- AuZn(110)/BeO(11-20) interface: r2SCAN+rVV10 shortest distance across 2.63 Å, interface dipole 0.66 eV
- Al2O3(11−20) (corundum structure) with a Pd(111) overlayer: r2SCAN+rVV10 spacing 1.83 Å
- junction between Hg0.6875Zn0.3125S0.6875Te0.3125 and ZnTe (substrate: ZnTe(001)): HSE06 with spin–orbit coupling electron barrier from the first layer into the second 1.675 eV, hole barrier from the first layer into the second -0.092 eV, computed first layer's gap 0.406 eV, computed second layer's gap 1.989 eV
- Cd(10-10)/monolayer ZrSe2 contact: r2SCAN+rVV10 with HSE06 band edges (remark: this method failed a lab check: a barrier's change between two contacts, against spectra) electron barrier 0.23 eV, hole barrier 0.813 eV